Compound  Space group  Method  Remark  Result
La3Ta2N6  I4/mmm  the Boltzmann equation for a metal (on r2SCAN's electron-phonon coupling, with PBEsol's spin-orbit correction)  -  conduction-electron mean free path at 300 K calculated with r2SCAN plus any correction for spin-orbit interaction 7.2 nm; intrinsic (phonon-limited) resistivity ρ at 300 K 57.04 micro-ohm cm; line resistivity at 8 nm linewidth and 300 K (square cross-section, r2SCAN with any spin-orbit coupling correction) 54.0 micro-ohm cm; Drude relaxation time at 300 K (r2SCAN, with any spin-orbit correction) 11.6 fs; r2SCAN electrical resistivity anisotropy ratio (max/min, including any SOC correction) 116.89; lowest principal value of ρ_e-ph at 300 K from r2SCAN with any correction for spin-orbit interaction 38.19 micro-ohm cm
T2-phase Ta5GeB2  -  r²SCAN  -  net transport spin polarization along the majority-spin direction 0.00 %; lowest intraband plasma frequency over all polarization directions 3.49 eV; ω_p (maximum over directions) 3.58 eV; product of bulk resistivity and electron mean free path 19.5 10⁻¹⁶ Ω m²; minimum ρλ over the transport axes 18.5 10⁻¹⁶ Ω m²; highest ρλ among the transport axes 21.8 10⁻¹⁶ Ω m²
ScZrN2  R-3m  r²SCAN  -  G-modulus 174 GPa; E 419 GPa
MgSc2O4  Fd-3m  an optimally tuned hybrid  -  computed VBM–CBM gap 6.80 eV
Ca3Ga2Ge4O14  P321  r²SCAN  -  total magnetic moment per atom 0.00 μB/atom
Mn3FeSi4  R3  r²SCAN  -  maximum local moment m_max 2.11 μ_B; saturation magnetisation μ_0M_s 0.91 T; abs(P(E_F)) 53 %; energy change from FM to the most stable non-FM ordering 55 meV per magnetic atom
Sc4In2O9  P-3c1  PBE0  without LO-TO splitting  highest phonon wavenumber at q = 0 (without LO–TO splitting) 686 cm⁻¹
Li8SrAl4  I4/mmm  r²SCAN  -  volume per atom 19.8 Å^3/atom